First-principles data

Within r2SCAN, V2MoRu3 [P4/mmm] is found to have a mean Bader basin volume (V) of 8.8 Å³, a mean Bader basin volume (Mo) of 14.8 Å³ and a mean Bader basin volume (Ru) of 16.8 Å³.